DFT results

crystal; case; method; result
α-cristobalite SiO2(101) with 4.9 single silanols per nm²; "reaction O-SbCl2* + Te(SiMe3)2 → O-SbCl(Te(SiMe3))* + SiMe3Cl (ligand swap with a co-reactant; following O-H* + SbCl3 → O-SbCl2* + HCl; the grafted Sb is bonded to one O of the surface), 1.63 nm² cell"; r2SCAN+rVV10; "net charge of the reacting Sb atom from Bader analysis of the transition state 1.46 e; net charge of the reacting Cl atom from Bader analysis of the transition state -0.71 e; net charge of the reacting Te atom from Bader analysis of the transition state -0.53 e; net charge of the reacting Si atom from Bader analysis of the transition state 2.71 e"
clean GaSb (110) facet; "reaction Te(C2H5)2(g) → TeC2H5* + C2H5* (dissociative adsorption; TeC2H5 goes to the Sb atom and C2H5 to the Ga atom) at two bonded surface atoms (bare Ga and bare Sb), 1.58 nm² cell"; r2SCAN+rVV10; "net charge of the reacting Sb atom from Bader analysis of the transition state -0.32 e; net charge of the reacting Ga atom from Bader analysis of the transition state 0.44 e; net charge of the reacting Te atom from Bader analysis of the transition state 0.17 e; net charge of the reacting C atom from Bader analysis of the transition state -0.27 e"